DFT-r2SCAN run on L21 VRu2Si, under 5 GPa (remark: not the ground state) finished: lowest optical phonon at the zone centre (negative if imaginary) = 266.4 cm⁻¹
non-SCC DFTB (tight binding) run on alpha-quartz SiO2 [P3221] finished: lowest optical phonon at the zone centre (negative if imaginary) = 110.4 cm⁻¹
DFT-PBEsol run on Mg2ZnHg3Se3Te3 [Cm] finished: lowest optical phonon at the zone centre (negative if imaginary) = 25.58 cm⁻¹
DFT-r2SCAN run on Hf2RuCu [Fm-3m] finished: lowest optical phonon at the zone centre (negative if imaginary) = 118.7 cm⁻¹
DFT-PBEsol run on Au2Ga2Sn [P-3m1] finished: lowest optical phonon at the zone centre (negative if imaginary) = 41.86 cm⁻¹, resistivity from phonons at 300 K (in the basal plane) = 17.87 μΩ cm, resistivity from phonons at 300 K (along c) = 21.89 μΩ cm, electron-phonon coupling constant λ = 1.111, electrons' mean free path at 300 K = 4.798 nm
PET-OMAD-S (machine-learned potential) run on TaNbSi [Fmmm] finished: lowest optical phonon at the zone centre (negative if imaginary) = 89.99 cm⁻¹
DFT-PBEsol run on SnHfSiGeO7 [P1], -3.6% [001] uniaxial strain finished: lowest optical phonon at the zone centre (negative if imaginary) = 65.91 cm⁻¹, mean electronic relative permittivity = 4.345, long-wavelength refractive index (mean over directions) = 2.085
PET-OMat-S (machine-learned potential) run on Ta3NbW2C3 [P3m1] finished: lowest optical phonon at the zone centre (negative if imaginary) = 48.50 cm⁻¹
SevenNet-0 (machine-learned potential) run on CdGa2O4 [P-42m] finished: lowest optical phonon at the zone centre (negative if imaginary) = 86.78 cm⁻¹
DFT (LDA) run on Ti3Pt2Ga [P4/mmm] finished: lowest optical phonon at the zone centre (negative if imaginary) = 70.20 cm⁻¹
DFT-PBEsol run on ordered In0.25Ga0.75P0.75As0.25 [R3m], in the InGa3P3Sb lattice finished: lowest optical phonon at the zone centre (negative if imaginary) = 50.33 cm⁻¹
r2SCAN+D3(BJ) run on K4SeSO6 [P3m1] finished: lowest optical phonon at the zone centre (negative if imaginary) = -65.68 cm⁻¹, mean electronic relative permittivity = 2.483, long-wavelength refractive index (mean over directions) = 1.576, birefringence (extraordinary less ordinary index) = -0.045